Calculated properties

r2SCAN+rVV10//rev-vdW-DF2 run on SiF2I2(ads) → SiFI2(ads) + F(ads) on CoSi2(110) with mixed Co/Si termination (remark: not checked against measurements) finished: reaction energy E_rxn, non-interacting separate adsorbates = -0.90 eV
r2SCAN+rVV10 on rescaled rev-vdW-DF2 geometries run on outward diffusion of Cl at the Al-terminated γ-TiAl(110) surface, indices of the four-atom cell, 1.5 Cl atoms/nm², from its most stable site up to 2.15 Å deep to that on the surface (remark: not checked against measurements; the slab may have a lower magnetic state; metastable, as a structure with a displaced host atom lies lower; the saddle leads to a state with a displaced host atom) finished: overall classical barrier height (ZPE excluded) = 0.18 eV
LDA run on polar orthorhombic (Pca21) HfO2 with Ba on 3.12% of the cation sites and Mo on 3.12% of the cation sites, zero stress, single Hf30BaMoO64 SQS, homogeneous polarization switching via the tetragonal phase (remark: the same calculation in r2SCAN+rVV10 missed its lab check; real films switch at far lower fields) finished: E_c,int from the path's maximum slope, forward direction = 13.6 MV/cm, intrinsic coercive field for backward switching, from the steepest slope of the energy path = 13.6 MV/cm
a mean-field microkinetic model on r2SCAN+rVV10//rev-vdW-DF2 (worse than guessing on published processes) run on thermal ALD of Ti5Si3 on Si/Ti-terminated Ti5Si3(0001) using Ti(C6H6)2, Si2Cl6 and H2 in sequence, doses: 10 Pa for 2 s then 100 Pa for 10 s then 100 Pa for 10 s, with 5 s purges (remark: this model missed its lab check; growth from the precursor alone may be false; the model has no sink for the precursor's carbon, so any that stays limits growth; some by-products' volatility is assumed; saturation is unsure, as dense layers rebuild the surface; no growth of Ti5Si3, with solid TiCl3 favoured; that may be false, as this functional puts deposition too far uphill; the lack of growth may be false, as a ligand can't leave in the model) finished: net Si loading per cycle at T = 100 °C = 0.00 atoms/nm², net Ti loading per cycle at T = 100 °C = 0.00 atoms/nm²
binary-encounter-Bethe (BEB) theory on G0W0 levels//ωB97X-D3(BJ) run on gaseous As(OH)3, name: trihydroxyarsine (remark: not checked against measurements) finished: 100 eV total electron ionisation (EI) cross-section = 9.30 Å², 200 eV total electron ionisation (EI) cross-section = 7.78 Å², 500 eV total electron ionisation (EI) cross-section = 4.77 Å², 1000 eV total electron ionisation (EI) cross-section = 2.94 Å²
DD-PBE0 on HSE06 geometries run on rutile SnO2 [P4_2/mnm, #136], N–Ga defect pair (N(O)–Ga(Sn)), defect charge -1, electron spin 1/2, point symmetry close to C_2v finished: total spin population on the Ga atoms = -0.01 electrons, total spin population on the N atoms = 0.94 electrons, total spin population on the O atoms = 0.08 electrons, total spin population on the Sn atoms = -0.01 electrons
r2SCAN+rVV10 run on hydroxylated (101) face of α-cristobalite SiO2 with 4.9 OH nm⁻² present as single silanols, band of the O-H stretch of OH bonded to Si (one mode per cell) at the reacting site before the step Hf-O-H* + TiCl4 → Hf-O-TiCl3* + HCl (earlier: HfCl4 binds at O-H and loses Cl as HCl, then H2O replaces the grafted group's Cl with OH, releasing HCl (three times)), 1.6 nm² supercell finished: average interatomic distance in the bonds that stretch = 0.963 Å, Cartesian spring constant between the bonded atoms along the internuclear axis = 49.3 eV/Å²
LAK on r2SCAN geometries run on amorphous ternary oxide containing indium and zinc in a mole ratio of 5 to 1, O atom (bonded to 2 In and 2 Zn; 3.28 Å from the defect) at an O vacancy holding one H (charge +1; as H on metal; the missing O was bonded to 3 In; nearest metals In at 1.9 Å, In at 2.0 Å, In at 2.1 Å, Zn at 3.5 Å and In at 3.5 Å) (remark: such values missed their lab check; a learned potential made the glass) finished: ¹⁷O quadrupolar coupling constant C_Q = 1.94 MHz
r2SCAN run on amorphous ternary oxide containing indium and gallium in a mole ratio of 1 to 2, O atom (bonded to 1 In and 2 Ga; 3.14 Å from the defect) at an O vacancy with one H 3.4 Å away (charge +1; as H on metal; the missing O was bonded to 1 In and 3 Ga; the metals nearest to the vacant site are Ga at 1.8 Å, Ga at 2.0 Å, Ga at 2.2 Å, In at 2.7 Å and Ga at 3.3 Å) (remark: not checked against measurements; a learned potential made the glass; without the cell's charged background, about 0.2 eV higher per unit of positive charge; with the core hole its sign may differ) finished: initial-state O 1s core-level binding energy shift relative to the O average in the defect-free film = -0.30 eV, defect-induced initial-state shift in the O 1s binding energy of the same atom = 0.02 eV
HSE06 run on monoclinic HfO2 [P2_1/c, #14], Y–Mg defect pair (Y(Hf)–Mg(Hf)), defect charge 0, electron spin 1/2, point symmetry ~C1 finished: total spin population on the Hf atoms = -0.02 electrons, total spin population on the Mg atoms = 0.00 electrons, total spin population on the O atoms = 1.01 electrons, total spin population on the Y atoms = 0.00 electrons
RPBE//rev-vdW-DF2 run on loss of one I atom from adsorbed CH3CH2I to the Ir(111) surface, leaving C2H5* and I*, at an iodine precoverage of 4.8 atoms per nm², 1.03 nm² surface supercell (remark: further bonds break past the saddle) finished: reverse activation barrier from the separately adsorbed products = 0.82 eV, change in apparent activation energy relative to the clean surface, both measured from the gas phase = 1.08 eV
r2SCAN run on Co(0001) without adsorbates, recoil ejection of Co from the surface, Co in the outermost position with 9 Co–Co bonds to the surface, given a kick 50° off the outward normal in a randomly chosen open azimuth, supercell area 0.63 nm², 0 K (remark: this method missed its lab check on differences between elements' cohesive energies) finished: unrelaxed removal energy of neutral Co (all atoms fixed) = 5.96 eV
r2SCAN run on polar orthorhombic (Pca21) HfO2 with Y on 6.25% of the cation sites and P on 6.25% of the cation sites, stress-free, one quasi-random Hf28Y2P2O64 cell, lowest unconstrained path found for polarization reversal in 32 formula units (remark: not checked against measurements; the path passes a structure below both polar states) finished: barrier height for polarization switching = 19.8 meV per formula unit
r2SCAN on r2SCAN+rVV10 geometries run on Ru(0001) with 1 ML of H in fcc sites, C atom (in C16H40N4Ta, which has no bond to the surface; bonded to 3 H and C; one of 9 alike) of reacted Ta(NtBu)(NEt2)3 (turned into C16H40N4Ta (with H from the slab, with no bond to the surface)), 0.63 nm⁻² coverage (remark: other products may be lower; the hole is probably overscreened in this small cell) finished: net Bader charge of the core-ionized carbon atom, core-hole charge included = -1.15 e, adsorbate Bader electron gain in the core-hole state (overstates charge transfer) = 0.25
PBEsol run on Sr-doped polar orthorhombic (Pca2_1) Hf0.5Zr0.5O2 with Sr on 3.12% of cation sites, compensating vacancies on 1.56% and uncompensated vacancies on 1.56% of the O sites, σ = 0, Zr16Hf15SrO62 SQS (one configuration), monodomain, direction 1 = longest axis, direction 3 = +P defined from the fluorite structure (remark: not checked against measurements) finished: piezoelectric charge coefficient (d33) = -1.7 pm/V, piezoelectric charge coefficient (d31) = -1.1 pm/V, piezoelectric charge coefficient (d32) = -2.1 pm/V, piezoelectric charge coefficient (d15) = 0.8 pm/V, piezoelectric charge coefficient (d24) = 10.3 pm/V, effective d33,f of a film clamped by its substrate, along c = -2.78 pm/V
HSE06+D3(BJ)//r2SCAN+rVV10 run on supported Pd_4 cluster on 1L SnS2 (1T polytype), most stable structure located, not reacted with the substrate (remark: the same calculation in r2SCAN+rVV10 missed its lab check; rests on an intact structure that is metastable against reacting with the surface; the flat form isn't level) finished: energy gain per atom on clustering of isolated adatoms (positive if clustering is favourable) = -0.34 eV, cluster binding energy per atom with respect to atoms in vacuum (> 0 if bound) = 2.78 eV, E_frag (2 + 2 atoms, fragments adsorbed) = 0.13 eV